Computed values

* C2H5KN3O3PS2 (P-1): r2SCAN+rVV10 and r2SCAN frequency ω of the strongest infrared-active mode 3131 cm^-1, intensity of the strongest infrared line 3050 km/mol, total integrated IR intensity 16936 km/mol, highest polar LO phonon frequency 3500 cm^-1